First-principles data

Task: estimate the PET-OMAD-S (machine-learned potential) result for Ge2Sn3Si3 [R3m].
Answer: atomic volume 25.8 A^3/atom

Q: What does optB88-vdW give for zircon-type AsO$_{4}$Sc?
A: The atomic volume is 11.9 A^3/atom.

Task: estimate the GGA-PBE result for rhombohedral AlO$_{6}$Sc$_{3}$ [R3, #146].
Answer: atomic volume 11.0 A^3/atom

Task: estimate the PET-OMat-S+D3(BJ) (machine-learned potential) result for monoclinic Br$_{3}$I$_{3}$Mg$_{2}$Pb [Pm, #6].
Answer: atomic volume 32.6 A^3/atom

Q: What does GFN1-xTB (tight binding) give for zinc-blende GeSi?
A: The atomic volume is 23.1 A^3/atom.

Task: estimate the MACE-MPA-0 (machine-learned potential) result for the europium zinc phosphide EuZn2P2 [P-3m1].
Answer: atomic volume 19.8 A^3/atom

Task: estimate the PET-OMat-S (machine-learned potential) result for monoclinic In$_{2}$Mg [C2/m, #12] (remark: doubtful: it relaxed to a cell whose proportions differ from the given one's by over 8%).
Answer: atomic volume 25.1 A^3/atom

Task: estimate the PBE+D3(BJ) result for rhombohedral SSeZr [R3m, #160].
Answer: atomic volume 22.8 A^3/atom